Within r²SCAN, ringwoodite (Mg2SiO4) (+1.5% [111] uniaxial strain) is found to have a lowest zone-centre optic mode frequency (negative when imaginary) of 209.8 1/cm, a lattice thermal conductivity at room temperature, averaged over x, y and z of 31.68 W/m·K, a κL perpendicular to c at room temperature of 31.95 W/m·K, a lattice thermal conductivity parallel to c (300 K) of 31.13 W/m·K and a mean phonon thermal conductivity κph at room temperature, excluding phonon-isotope scattering of 32.67 W/m·K. Measurements on unstrained Mg2SiO4 (forsterite, Pnma) find a thermal conductivity of 5.12 W/(m K) (average over directions) and a thermal conductivity of 5.12 W/(m K).

Cd4HgZnTe6 in #156 was studied in GGA-PBEsol, where its lowest zone-centre optic mode frequency (negative when imaginary) equals 17.00 1/cm.